{"formula": "gaseous Te(SH)", "case": "name: (sulfanyl)tellurium", "xc": "ωB97M-V//ωB97X-D3(BJ)", "Te 5p component of the MO hosting the attached electron after geometry relaxation of the anion [%]": 86, "S 3p component of the MO hosting the attached electron after geometry relaxation of the anion [%]": 13, "root-mean-square radius of the excess electron's orbital at the optimized anion geometry [angstrom]": 1.9}
{"formula": "a-InGaZnO (In:Ga:Zn = 2:1:3)", "case": "Zn atom (neighbours O at 1.92, 1.94 and 2.00 Å; nearest metal Ga at 2.86 Å; 3.33 Å from the defect) at an O vacancy holding one H (charge 0; as H on metal; the missing O was bonded to 1 In and 3 Zn; nearest metals Zn at 1.9 Å, Zn at 2.2 Å, In at 2.2 Å, Zn at 2.4 Å and Zn at 3.2 Å)", "xc": "LAK on r²SCAN geometries", "remark": "not checked against measurements; a learned potential made the glass; it may ionize in a larger cell; the isotropic part lacks core polarization; this form is never the stable one in HSE06", "zinc-67 isotropic hyperfine constant [MHz]": 69.0, "⁶⁷Zn hyperfine tensor eigenvalue closest to zero [MHz]": 59.0, "principal ⁶⁷Zn HFCC (middle in magnitude) [MHz]": 63.0, "⁶⁷Zn hyperfine principal value (largest in magnitude) [MHz]": 85.0}
{"formula": "zinc-blende Ge0.5Si0.5", "sg": "F-43m, cubic", "case": "W_Si defect", "xc": "HSE06 hybrid DFT", "remark": "a charge may not be stable", "max. stable charge state q [e]": 0.00, "lowest thermodynamically stable charge state [e]": -1}
{"formula": "amorphous Al2O3 on an amorphous InGaZnO4 substrate", "case": "O atom (bonded to 1 H at 0.99 Å, 1 Ga at 1.90 Å and 1 Zn at 1.99 Å; bonded to the added H; 2.2 Å into the amorphous InGaZnO4 from the interface) at a Ga vacancy with added 2 H (charge +1; 2.0 Å into the amorphous InGaZnO4 from the interface) in a stack", "xc": "PBEsol ΔSCF on HSE06 geometries", "remark": "atoms' shifts narrowly missed their lab check; one small model of the interface; includes a wider rearrangement of the stack; a lower structure may be missing", "O 1s core-electron binding energy shift (ΔCEBE), zeroed at the interior average of the amorphous InGaZnO4 film without the defect [eV]": 1.66, "initial-state component of the O 1s binding-energy shift, referenced to the average peak position inside the pristine a-InGaZnO4 [eV]": 0.77, "final-state term in ΔE_B(O 1s), taking the interior mean of the defect-free amorphous InGaZnO4 as zero [eV]": 0.89}
{"formula": "amorphous indium gallium oxide with an atomic In:Ga ratio of 3:1", "case": "O atom (bonded to 3 In at 2.09 to 2.15 Å), defect-free, melt-quenched sample 1", "xc": "LAK on r²SCAN geometries", "remark": "such values missed their lab check; a learned potential made the glass", "¹⁷O quadrupolar coupling constant C_Q [MHz]": 4.90}
{"formula": "amorphous MoO3 with an OH density of 4.1 nm⁻², as a model of native Mo oxide", "case": "reaction Ru(dmpd)2 → C14H21Ru* + H* (by C-H scission; Ru(dmpd)2 = bis(2,4-dimethylpentadienyl)ruthenium), lateral cell area: 1.46 nm²", "xc": "HSE06-D3(BJ)//r²SCAN+rVV10", "remark": "not checked against measurements; one patch of a glass that a learned potential made", "adsorbed-product state energy with respect to the isolated reactants [eV]": -0.61}
{"formula": "amorphous In-Ga oxide (In:Ga = 1:2)", "case": "O atom (bonded to 2 In and 2 Ga; 3.81 Å from the defect) at an O vacancy (charge +2; the missing O was bonded to 4 In; nearest metals In at 2.0 Å, In at 2.2 Å, In at 2.5 Å, Ga at 3.2 Å and In at 3.5 Å)", "xc": "HSE06 on r²SCAN geometries", "remark": "such values missed their lab check; a learned potential made the glass; includes a lasting rearrangement of the glass", "¹⁷O quadrupolar coupling constant C_Q [MHz]": 3.44}
{"formula": "NiSi", "sg": "Pnma", "case": "randomly placed C atoms on Si sites, 6.2 per 100 lattice sites, or 12% of the Si sites, atoms at rest, averaged over directions", "xc": "LDA + Kubo-Greenwood on PBEsol geometries", "remark": "not checked against measurements; over 15% unsure, as the sampled cells differ", "residual (zero-temperature) resistivity [μΩ·cm]": 55.9, "ratio of residual resistivity ρ_0 to defect content [μΩ cm per % of sites]": 8.9}
{"formula": "amorphous HfO2 surface bearing 6.7 OH groups per nm²", "case": "reaction O-H* + Hf(OtBu)4 → O-Hf(OtBu)3* + tBuOH (Hf(OtBu)4 = tetrakis(tert-butoxo)hafnium) at a full inhibitor layer of acetic acid (bound by AcOH + OH* → C2H3O2* + H2O; 6.7 per nm²), less one molecule per cell,, lateral cell area: 1.19 nm²", "xc": "ωB97M-V//r²SCAN+rVV10", "remark": "not checked against measurements; a higher saddle may lie on the way; a surface atom is drawn up, over an unknown barrier; an unconfirmed saddle; crowded by its periodic images; one patch of a glass that a learned potential made", "surface reaction barrier starting from the adsorbed state [eV]": 1.13}
{"formula": "a rearranged form of amorphous SiO2 with F, after adsorbing 5.5 HF per nm²", "case": "1.45 nm² cell", "xc": "r²SCAN+rVV10", "remark": "a rebuilt layer, which a real surface needn't reach; one patch of a glass that a learned potential made", "change in the vacuum level from the unmodified surface, with potentials aligned deep in the slab [eV]": -0.19}
{"formula": "reaction TiHCl2(g) + e⁻ → TiHCl⁻(g) + Cl(g)", "xc": "B2GP-PLYP-D3(BJ)//ωB97X-D3(BJ)", "remark": "not checked against measurements; a ground state's spin is unsure", "thermochemical onset at 0 K [eV]": 3.82}
{"formula": "a 3-atom Pt cluster on W(110)", "case": "unreacted with the surface", "xc": "r²SCAN+rVV10", "remark": "this method missed its lab check", "energy of the heaped or upright form less the flat-lying form [eV]": 2.76}